PET-OMat-S (machine-learned potential) predicts that a neutral N monovacancy (next to 1 Al and 3 In) in AlInN$_2$ in P3m1 (36-site supercell, all Δμ = 0 relative to the elemental phases) has an E$_{form}$ of 1.18 eV.